We ran r²SCAN on CuBe6 (R-3) and found that its bulk elastic modulus is 136 GPa.